First-principles data

Compound	Space group	System	observed	Theory	Remark	Result
wurtzite MnTe	P6₃mc	biaxial ε∥ = +1%, (101̄0) plane	-	GGA-PBEsol	not the ground state	total magnetic moment per atom 2.46 μB per atom
trigonal Rb₂TcF₆	P3̄m1	-	a = 5.986, c = 4.798 Å (K2GeF6 type)	r²SCAN	-	ρ 4.378 g/cm3; average distance from each atom to its closest neighbor 2.158 Å; lattice parameter a 5.950 Å; cell parameter along the c axis 4.736 Å; mean distance d_avg of the 12 nearest atoms from the Rb site 2.988 Å
monoclinic Y₃Sc₃C₂	C2	-	-	r²SCAN+SOC	-	average volume per atom 22.6 Å³/atom
trigonal In₂Al₄PSb₅	P3m1	-	-	r²SCAN+D4	-	optical absorption threshold at 10 per micron 2.381 eV; reflectance at 589 nm 35.25 %; real refractive index (589 nm) 3.908; Im(ñ) at 589 nm 0.235; real refractive index (193 nm) 0.951; Im(ñ) at 193 nm 2.367
orthorhombic Rh₅RuAl₆	Cmmm	-	-	r²SCAN+rVV10	-	mean density of states in a window of roughly ±0.4 eV centred on EF 0.159 states/eV per atom
tetragonal MgF₂	-	biaxial ε∥ = +2%, (110) plane	unstrained MgF2 (P42/mnm): optical gap = 11.8 eV (single crystal, approximate one-photon absorption edge)	GW (G0W0 from PBEsol)	-	theoretical E_gap 11.18 eV
tetragonal LaCoAl₆	P4/mmm	constrained to the LaCoGa₆ lattice	-	r²SCAN	-	average distance from each atom to its closest neighbor 2.550 Å; mean distance d_avg of the 5 nearest atoms from the Al site 2.546 Å
Mn7Ru	Im-3m	-	-	r²SCAN	-	total magnetic moment per atom 3.38 μB per atom